Relaxed structures from a DFT study of Si on C's site next to Si on C's site in SiC (P63mc); 4H polytype

They can include metastable forms, forms that only their symmetry keeps from distorting, and reference structures, such as a clean host or a free molecule. Many lattices were held, and may come from another functional. Learned potentials proposed many of the starting structures, and made any amorphous part.

A supercell with the defect (46 C and 50 Si atoms, charge +2), relaxed in r2SCAN:
96
Lattice="9.2337 5.3311 0 -9.2337 5.3311 0 0 5.3311 10.0772" pbc="T T T"
Si 1.445 2.617 0.004
Si -1.506 2.747 -0.001
Si -9.14 5.318 0.004
Si -6.153 5.304 0.001
Si -3.083 5.387 -0.001
Si 1.582 7.974 0.006
Si -4.539 2.824 0.101
Si 2.836 5.176 0.111
Si -4.881 7.887 0.105
Si -1.361 8 0.097
Si 6.595 5.602 0.366
C -1.544 2.664 1.886
C 1.51 2.65 1.894
C -6.166 5.322 1.887
C -3.083 5.342 1.88
C -0.003 5.334 1.881
C -4.669 7.984 1.948
C -1.517 8.004 1.937
C 1.54 7.985 1.886
C 4.621 8.002 1.942
C 0.002 10.651 1.892
C 3.031 5.303 1.952
C 6.206 5.355 2.088
Si -0.003 1.764 2.53
Si -1.532 4.45 2.499
Si 4.594 4.441 2.544
Si -4.627 4.465 2.532
Si -3.086 7.12 2.505
Si 3.059 7.096 2.532
Si 1.539 9.755 2.523
Si 1.503 4.415 2.565
Si -6.198 7.09 2.556
Si 0.017 7.089 2.551
Si 6.166 7.161 2.613
Si -1.484 9.756 2.622
C -1.515 4.435 4.366
C 1.53 4.424 4.439
C -6.17 7.1 4.427
C -3.074 7.139 4.369
C 0 7.095 4.428
C 3.061 7.098 4.405
C -4.617 9.796 4.412
C 1.525 9.754 4.401
C 4.614 9.783 4.4
C 0.009 12.421 4.407
C 6.158 7.132 4.462
C -1.522 9.769 4.473
Si -3.044 5.355 4.912
Si 0.001 5.322 5.04
Si 3.07 5.328 5.041
Si -4.618 8.021 4.987
Si -1.536 7.991 5.046
Si 1.53 7.987 5.04
Si 4.584 7.998 5.01
Si 7.728 7.998 5.005
Si 3.051 10.646 5.003
Si -7.699 7.986 5.052
Si -3.076 10.672 5.052
Si 0.011 10.659 5.058
C -3.012 5.368 6.744
C 0.006 5.324 6.926
C -4.606 8.031 6.859
C -1.542 8 6.93
C 1.521 7.987 6.923
C 4.578 7.99 6.875
C 3.049 10.64 6.871
C -6.155 10.657 6.928
C -3.079 10.676 6.936
C 0.002 10.669 6.938
C -1.496 13.325 6.872
C 1.549 13.321 6.937
Si 6.164 8.911 7.238
Si 4.643 11.547 7.235
Si -1.52 6.227 7.516
Si 1.542 6.212 7.548
Si -6.14 8.876 7.537
Si -3.076 8.897 7.539
Si -0.007 8.894 7.549
Si 3.047 8.875 7.542
Si -4.626 11.559 7.544
Si -1.541 11.572 7.54
Si 0.017 14.217 7.547
Si 1.542 11.548 7.55
C 1.572 6.188 9.445
C -1.361 6.311 9.43
C -6.108 8.838 9.448
C 2.916 8.805 9.448
C -3.046 8.935 9.444
C -0.022 8.93 9.445
Si 5.976 9.096 9.402
Si 4.712 11.28 9.398
C -4.647 11.521 9.447
C -1.568 11.611 9.447
C 1.495 11.552 9.448
C 0.071 14.223 9.447
Si -0.027 10.69 10.076

A supercell with the defect (46 C and 50 Si atoms, charge +2), relaxed in HSE06:
96
Lattice="9.2337 5.3311 0 -9.2337 5.3311 0 0 5.3311 10.0772" pbc="T T T"
Si 1.442 2.615 0.004
Si -9.139 5.317 0.003
Si -6.152 5.3 0
Si 1.584 7.973 0.005
Si -4.531 2.822 0.104
Si 2.832 5.172 0.113
Si -4.886 7.885 0.107
Si -1.359 8.005 0.099
Si 6.601 5.608 0.372
C -1.545 2.663 1.885
C 1.51 2.65 1.894
C -6.166 5.321 1.887
C -3.083 5.341 1.881
C -0.003 5.334 1.881
C -4.669 7.983 1.948
C -1.518 8.005 1.938
C 1.539 7.985 1.886
C 4.622 8.001 1.943
C 0 10.651 1.891
C 3.03 5.302 1.953
C 6.205 5.356 2.091
Si -0.004 1.763 2.53
Si -1.532 4.449 2.498
Si 4.593 4.441 2.543
Si -4.627 4.464 2.532
Si -3.086 7.12 2.504
Si 3.059 7.096 2.531
Si 1.538 9.755 2.522
Si 1.502 4.414 2.565
Si -6.199 7.089 2.557
Si 0.016 7.089 2.552
Si 6.165 7.162 2.616
Si -1.484 9.756 2.624
C -1.514 4.434 4.364
C 1.529 4.424 4.44
C -6.17 7.099 4.428
C -3.073 7.139 4.368
C 0 7.094 4.428
C 3.061 7.098 4.405
C -4.617 9.796 4.411
C 1.524 9.754 4.401
C 4.614 9.783 4.401
C 0.01 12.42 4.407
C 6.159 7.133 4.465
C -1.522 9.769 4.475
Si -3.043 5.355 4.909
Si 0.001 5.322 5.04
Si 3.07 5.328 5.041
Si -4.618 8.022 4.985
Si -1.536 7.99 5.046
Si 1.53 7.987 5.04
Si 4.583 7.998 5.01
Si 7.729 7.998 5.006
Si 3.05 10.645 5.002
Si -7.699 7.985 5.053
Si -3.076 10.672 5.053
Si 0.011 10.659 5.059
C -3.011 5.369 6.741
C 0.006 5.324 6.926
C -4.605 8.032 6.858
C -1.542 8 6.931
C 1.522 7.988 6.923
C 4.578 7.99 6.875
C 3.049 10.64 6.871
C -6.154 10.657 6.928
C -3.079 10.676 6.937
C 0.002 10.67 6.939
C -1.496 13.326 6.873
C 1.549 13.321 6.938
Si 6.164 8.912 7.232
Si 4.645 11.546 7.228
Si -1.52 6.227 7.515
Si 1.543 6.212 7.548
Si -6.139 8.875 7.537
Si -3.075 8.897 7.538
Si -0.007 8.894 7.549
Si 3.048 8.876 7.543
Si -4.626 11.559 7.545
Si -1.541 11.573 7.541
Si 0.017 14.217 7.546
Si 1.542 11.548 7.551
C 1.573 6.186 9.445
C -1.361 6.312 9.429
C -6.102 8.833 9.449
C 2.914 8.804 9.449
C -3.044 8.936 9.444
C -0.022 8.932 9.445
Si 5.966 9.103 9.398
Si 4.713 11.267 9.393
C -4.647 11.521 9.447
C -1.57 11.617 9.448
C 1.495 11.553 9.448
C 0.073 14.224 9.446
Si -1.505 8.08 10.075
Si -3.083 10.719 10.076
Si -0.029 10.692 10.074

A supercell with the defect (46 C and 50 Si atoms, charge +2), relaxed in PBEsol:
96
Lattice="9.2337 5.3311 0 -9.2337 5.3311 0 0 5.3311 10.0772" pbc="T T T"
Si 1.44 2.614 0.004
Si -9.137 5.316 0.002
Si -6.149 5.3 0
Si 1.583 7.976 0.004
Si -4.537 2.816 0.1
Si 2.828 5.173 0.115
Si -4.887 7.885 0.108
Si -1.365 8.004 0.094
Si 6.61 5.616 0.38
C -1.547 2.659 1.884
C 1.51 2.65 1.893
C -6.167 5.321 1.886
C -3.084 5.339 1.88
C -0.003 5.333 1.879
C -1.52 8.003 1.938
C 1.537 7.985 1.885
C 4.618 7.999 1.944
C -0.003 10.65 1.89
C 3.029 5.303 1.956
C -4.67 7.983 1.951
C 6.202 5.353 2.103
Si -0.005 1.762 2.529
Si -1.533 4.447 2.495
Si 4.593 4.44 2.542
Si -4.628 4.463 2.531
Si -3.087 7.119 2.503
Si 3.057 7.096 2.531
Si 1.537 9.755 2.521
Si 1.5 4.413 2.566
Si -6.2 7.088 2.557
Si 0.015 7.089 2.551
Si 6.162 7.162 2.618
Si -1.485 9.753 2.626
C -1.513 4.433 4.363
C 1.529 4.423 4.44
C -6.17 7.099 4.429
C -3.074 7.14 4.368
C 0 7.094 4.428
C 3.06 7.098 4.405
C -4.617 9.797 4.412
C 1.524 9.753 4.4
C 4.614 9.783 4.402
C 0.01 12.419 4.406
C 6.158 7.134 4.469
C -1.521 9.768 4.478
Si -3.043 5.355 4.906
Si 0.001 5.321 5.04
Si 3.069 5.328 5.041
Si -4.619 8.022 4.984
Si -1.536 7.989 5.048
Si 1.529 7.987 5.041
Si 4.582 7.998 5.011
Si 7.729 7.999 5.006
Si 3.051 10.645 5.003
Si -7.699 7.985 5.053
Si -3.076 10.672 5.053
Si 0.012 10.659 5.06
C -3.008 5.369 6.743
C 0.007 5.324 6.926
C -4.606 8.035 6.858
C -1.542 8 6.931
C 1.523 7.989 6.924
C 4.577 7.99 6.878
C 3.049 10.64 6.873
C -6.154 10.657 6.928
C -3.079 10.676 6.937
C 0.004 10.67 6.94
C -1.492 13.324 6.874
C 1.55 13.322 6.938
Si 6.166 8.91 7.231
Si 4.645 11.548 7.226
Si -1.52 6.227 7.517
Si 1.544 6.213 7.547
Si -6.139 8.877 7.538
Si -3.075 8.897 7.538
Si -0.006 8.894 7.549
Si 3.05 8.878 7.546
Si -4.625 11.56 7.545
Si -1.54 11.571 7.541
Si 0.018 14.218 7.547
Si 1.543 11.55 7.551
C 1.578 6.186 9.443
C -1.349 6.317 9.422
C -6.105 8.836 9.447
C 2.914 8.806 9.446
C -3.046 8.934 9.441
C -0.021 8.935 9.444
Si 5.97 9.11 9.403
Si 4.719 11.266 9.397
C -4.644 11.521 9.445
C -1.57 11.613 9.446
C 1.495 11.557 9.446
C 0.071 14.224 9.444
Si -1.507 8.081 10.073
Si -3.083 10.716 10.075
Si -0.028 10.695 10.074

A supercell with the defect (46 C and 50 Si atoms, charge +2), relaxed in RPBE:
96
Lattice="9.2337 5.3311 0 -9.2337 5.3311 0 0 5.3311 10.0772" pbc="T T T"
Si 1.442 2.615 0.004
Si -9.138 5.316 0.002
Si -6.149 5.3 0
Si 1.582 7.976 0.005
Si -4.536 2.812 0.098
Si 2.832 5.175 0.114
Si -4.884 7.886 0.107
Si -1.368 8.006 0.093
Si 6.61 5.617 0.38
C -1.547 2.659 1.884
C 1.51 2.65 1.893
C -6.167 5.321 1.886
C -3.084 5.339 1.88
C -0.004 5.333 1.879
C -1.521 8.003 1.937
C 1.537 7.985 1.885
C 4.618 7.998 1.943
C -0.003 10.65 1.89
C 3.03 5.303 1.956
C -4.669 7.983 1.95
C 6.2 5.352 2.103
Si -0.005 1.762 2.529
Si -1.534 4.447 2.496
Si 4.592 4.439 2.542
Si -4.628 4.462 2.53
Si -3.087 7.119 2.503
Si 0.015 7.089 2.55
Si 3.057 7.096 2.532
Si 1.537 9.755 2.522
Si 1.5 4.414 2.565
Si -6.2 7.088 2.556
Si 6.162 7.161 2.617
Si -1.485 9.753 2.625
C -1.513 4.433 4.363
C 1.529 4.424 4.44
C -6.17 7.099 4.428
C -3.074 7.14 4.368
C 0 7.094 4.427
C 3.06 7.098 4.406
C -4.618 9.797 4.412
C 1.524 9.754 4.401
C 4.614 9.783 4.401
C 0.01 12.42 4.406
C 6.158 7.133 4.468
C -1.521 9.768 4.477
Si -3.044 5.355 4.907
Si 0.001 5.321 5.039
Si 3.069 5.328 5.041
Si -4.619 8.021 4.985
Si -1.536 7.989 5.047
Si 1.53 7.987 5.041
Si 4.583 7.999 5.011
Si 7.728 7.999 5.006
Si 3.051 10.645 5.003
Si -7.699 7.985 5.053
Si -3.076 10.672 5.052
Si 0.012 10.66 5.06
C -3.008 5.369 6.743
C 0.007 5.324 6.925
C -4.606 8.034 6.859
C -1.542 8 6.93
C 1.523 7.989 6.924
C 4.577 7.99 6.879
C 3.049 10.64 6.874
C -6.154 10.657 6.928
C -3.079 10.676 6.937
C 0.003 10.67 6.94
C -1.493 13.324 6.875
C 1.55 13.322 6.937
Si 6.166 8.91 7.235
Si 4.645 11.548 7.229
Si -1.52 6.227 7.515
Si 1.544 6.213 7.547
Si -6.14 8.876 7.538
Si -3.075 8.897 7.538
Si -0.006 8.894 7.549
Si 3.05 8.878 7.545
Si -4.625 11.559 7.545
Si -1.54 11.571 7.541
Si 0.018 14.218 7.547
Si 1.543 11.549 7.551
C 1.577 6.186 9.443
C -1.351 6.316 9.42
C -6.105 8.835 9.447
C 2.916 8.807 9.445
C -3.046 8.934 9.44
C -0.021 8.935 9.444
Si 5.971 9.11 9.404
Si 4.72 11.268 9.398
C -4.644 11.522 9.445
C -1.57 11.614 9.446
C 1.496 11.557 9.445
C 0.071 14.224 9.443
Si -1.507 8.08 10.073
Si -3.082 10.716 10.075
Si -0.028 10.695 10.074
